Calculated properties

| Formula | Space group | Case | Theory | Substitution energy [eV] |
|---|---|---|---|---|
| ZrTaV2Ge2 | P4mm | point defect Ti_{Zr}, 1 in every 4 substituted | MACE-MPA-0 (machine-learned potential) | 0.24 |